Simulation summary

At the one-shot HSE06 on r2SCAN+rVV10 orbitals and geometries level, a slab model of the orthorhombic Pca21 ZrO2 (111) surface (free-standing, 6 cation layers) (polar axis [001], 1×2 slab with 2 OH⁻ added to the positively poled face and 2 H⁺ to the negatively poled face, 2 Zr replaced by Al and 1 O removed per 92 Å² cell, Al in the outermost cation layer of the positively poled face) (remark: not checked against measurements; includes a lasting rearrangement of the host) shows a solution energy (taking up corundum and giving off monoclinic ZrO2) of 0.203 eV per Al.